At the r2SCAN molecular dynamics level, the recoil ejection of F from the surface of rearranged form of bare monoclinic HfO2(001), then modified (O replaced by 2 F: 8.5 per nm²) (kick along the outward normal to the F atom, which has 3 F-Hf bonds to the surface and lies 2.54 Å below the highest atom, 1.06 nm² cell at 0 K, one trajectory after a recoil of 16.88 eV) shows a potential energy change at 45.11 fs of 9.84 eV, a potential energy change at 58.26 fs of 11.01 eV, a potential energy change at 72.76 fs of 10.67 eV and a potential energy change at 88.09 fs of 9.80 eV.